When atomic N adsorbed on hydroxylated β-Ga2O3(010), with 5.8 terminal OH and 5.8 bridging OH per nm² (θ = 0.73 nm⁻²) is calculated with r2SCAN+rVV10 (remark: at best metastable, as a reacted form is lower in r2SCAN+rVV10; a bond of the surface opens), the length of the shortest adsorbate-to-surface N-Ga bond is 1.91 Å and the length of the shortest adsorbate-to-surface N-O bond is 1.35 Å.